Computed values

Q: What does SevenNet-l3i5 (machine-learned potential) give for O incorporated on the F sublattice (site 3 of 3) in InPd2F8 (#12) (1 out of 24)?
A: The energy of substitution is 2.4 eV.

Task: estimate the HSE06 result for Al3PtTaTi (#38).
Answer: calculated bandgap energy 0.0 eV

Q: What does WC give for the (001) face of ZrF4 (#14) (11.5 Å thick layer)?
A: The ionization potential (IP) is 9.6 eV.

Q: What does r²SCAN give for a neutral Ca vacancy in Mg2CaPAs (#156) (simulation box of 45 atoms) (remark: doubtful: the moment doesn't fit the electron count, so bands are partly filled on this k-mesh)?
A: The net μ_spin per cell is 1.246 μB and the maximum local spin moment is 0.094 μB.

Q: What does rVV10 give for Mn substituting for Ga in hexagonal GaTe (P63/mmc) (1 in 16) (remark: doubtful: the moment doesn't fit the electron count, so bands are partly filled on this k-mesh)?
A: The D(E) averaged from about 0.4 eV below to about 0.4 eV above E_F is 0.096 states/eV per atom, the spin polarisation near the Fermi level is 42.18 %, the net μ_spin per cell is 4.171 μB and the maximum local spin moment is 3.879 μB.

Task: estimate the PBEsol result for a neutral Ir-on-Ni antisite (next to 1 Ir and 11 Ni) in Ni8Ir (#139) (simulation box of 27 atoms).
Answer: D(E) averaged from about 0.4 eV below to about 0.4 eV above E_F 1.492 states/eV per atom, spin polarisation near the Fermi level -35.83 % and maximum local spin moment 0.716 μB

Task: estimate the PBEsol result for Au incorporated on the Ni sublattice (next to 3 Fe and 9 Ni) in Ni4Fe (#166) (1 out of 28).
Answer: energy of substitution 0.7 eV

Q: What does r²SCAN+D3(BJ) give for Ga6Se5S (#8)?
A: The calculated minimum direct band gap is 1.560 eV.